DFT results

Within r2SCAN, Ca₂CoN₂Ni (space group P4₂/mnm) is found to have a volume of 15 Å³ per atom.
Within r2SCAN, Co₂Ir₃ (space group R3̄m) is found to have a volume of 13 Å³ per atom.
Within r2SCAN, MgN₃NaW (space group Pca2₁) is found to have a volume of 14 Å³ per atom.
Within r2SCAN, GaLi₅N₄Zn₂ (space group I4̄) is found to have a volume of 9 Å³ per atom.
Se₃Zr₂ (space group Fddd) was studied in r2SCAN+rVV10, where its volume equals 23 Å³ per atom.
Within r2SCAN, Cu₂Ga₇Ti (space group I4/mmm) is found to have a volume of 16 Å³ per atom.
Within r2SCAN+rVV10, Al₆C₉Sb₂TlZr₆ (space group P3̄m1) is found to have a volume of 15 Å³ per atom.
Hf₁₁N₁₆Nb₅ (space group I4mm) was studied in PBEsol, where its volume equals 11 Å³ per atom.
YPt5Al (space group P4/mmm) was studied in r2SCAN, where its volume equals 17 Å³ per atom.
Within r2SCAN, GaMn₂Ni₃ (space group C2/m) is found to have a volume of 12 Å³ per atom.
C₂LiS₂TaTiZr (space group P6₃mc) was studied in r2SCAN, where its volume equals 14 Å³ per atom.
TaNClF (space group C2/m) was studied in r2SCAN+rVV10, where its volume equals 19 Å³ per atom.